First-principles data

When a tin substitutional on indium (site 2 of 2) in Y3Sc2In2N7 (space group Imm2) (site fraction 1/4) is calculated with r²SCAN, the computed widest DOS gap near the Fermi level EF is 1.126 eV and the computed E_gap (HOMO-LUMO) is 0.000 eV.
We ran r²SCAN on a magnesium substitutional on titanium (site 1 of 3) in Ti5Co3 (space group P4/mmm) (site fraction 1/20) (remark: doubtful) and found that its density of states N(E) averaged over approximately EF ± 0.4 eV is 0.762 states/eV per atom, its spin polarisation near the Fermi level is 15.20 %, its total spin magnetic moment of the cell is 6.584 μB and its maximum local spin moment is 1.268 μB.
When Ru2Ni2Cu (space group I4/mmm) is calculated with GGA-PBEsol, the formation energy from the elements is 0.1 eV per atom.
When a lead substitutional on scandium in Sc2C (discandium carbide) (space group P-3m1) (site fraction 1/18) is calculated with HSE, the density of states N(E) averaged over approximately EF ± 0.4 eV is 0.511 states/eV per atom.
We ran PET-OMat-S (machine-learned potential) on a (001)-oriented surface of TaPd3 (space group Pmmn) (14.5 Å slab) and found that its surface energy σ is 1.6 J/m².
When a (010)-oriented surface of InPd4Sb3 (space group Imm2) (5.6 Å slab) is calculated with GGA-PBEsol, the computed band-gap energy is 0.0 eV.
We ran LDA on a zinc substitutional on aluminum (next to 1 As and 3 P) in Al6P5As (space group C222) (site fraction 1/24) (remark: doubtful: it includes the strain energy of another functional's geometry) and found that its substitution energy E_sub is 1.6 eV.
When La6PS5 (space group C2/m) is calculated with GGA-PBEsol, the average volume per atom is 25 Å^3/atom.
We ran LDA on a gold substitutional on copper in Nb4CuSi (space group P4/mcc) (site fraction 1/4) and found that its density of states N(E) averaged over approximately EF ± 0.4 eV is 0.894 states/eV per atom.
We ran r2SCAN+SOC on HfNb5C4 (space group C2/m) and found that its density of states N(E) averaged over approximately EF ± 0.2 eV is 0.371 states/eV per atom.
We ran PET-OMAD-S (machine-learned potential) on a neutral vacancy on the tellurium sublattice (site 3 of 6) in Cd8SSeTe6 (space group R3m) (48-site supercell, all Δμ = 0 relative to the elemental phases) and found that its defect formation enthalpy ΔHf is 2.3 eV.
We ran rSCAN on a nanosheet of Pb5SnSe6 (space group Amm2) (2L) (remark: doubtful) and found that its conduction band minimum below the vacuum level is 3.1 eV.
We ran MACE-MPA-0 (machine-learned potential) on HfNb2Mo8 (space group C2/m) and found that its lowest zone-centre optic mode frequency (negative when imaginary) is 103.3 cm⁻¹.
When scheelite strontium tungstate (space group I41/a) is calculated with r²SCAN (remark: doubtful: two programs disagree under PBEsol), the D_calc is 6.292 g/cc. In experiments on it, the density is 6.35 g/cm³ (scheelite, calculated from X-ray cell).
When the (10-10) surface of NaN3 (space group R-3m) (5.3 Å film) is calculated with GGA-PBEsol, the ionization potential is 4.1 eV.
We ran vdW-DF3-opt1 on VW2CN2 (space group P3m1) and found that its density of states N(E) averaged over approximately EF ± 0.4 eV is 0.338 states/eV per atom.
When a (10-11)-oriented surface of Pt2PdSi4 (space group R-3m) (9.9 Å slab) is calculated with r²SCAN, the electron work function is 5.0 eV.
When a neutral vacancy on the tin sublattice in Zn2SnSe4 (space group I-42m) (35-atom supercell) is calculated with HSE, the mean outward NN displacement Δr around the defect is -0.680 angstrom and the maximum host-atom displacement Δr_max is 0.964 angstrom.
When a tin substitutional on phosphorus in CaAuP (space group P63/mmc) (site fraction 1/8) is calculated with MACE-MPA-0 (machine-learned potential), the substitution energy E_sub is 1.0 eV.
We ran HSE on Ta3Nb2Fe (space group Cmmm) and found that its density of states N(E) averaged over approximately EF ± 0.4 eV is 0.927 states/eV per atom, its spin polarisation near the Fermi level is 1.63 % and its maximum local spin moment is 2.844 μB.
We ran r²SCAN on a tantalum substitutional on barium in Ba2Nb5O9 (space group P4/mmm) (site fraction 1/4) and found that its density of states N(E) averaged over approximately EF ± 0.4 eV is 0.183 states/eV per atom.
When a chlorine substitutional on oxygen (site 4 of 4) in Ba2ZnSi2O7 (space group C2/c) (site fraction 1/14) is calculated with r2SCAN+D3(BJ), the total spin magnetic moment of the cell is 1 μB and the maximum local spin moment is 0.118 μB.
When a neutral vacancy on the bismuth sublattice in KCu2BiCl6 (space group R-3) (40-site supercell, all Δμ = 0 relative to the elemental phases) is calculated with GGA-PBEsol, the defect formation enthalpy ΔHf is 1.9 eV.
We ran r²SCAN on a niobium substitutional on tungsten in Co2WSi2 (space group I4/mmm) (site fraction 1/5) (remark: doubtful: the average over energy may be far from the value at the Fermi level itself, and can even change the other way) and found that its density of states N(E) averaged over approximately EF ± 0.4 eV is 0.592 states/eV per atom.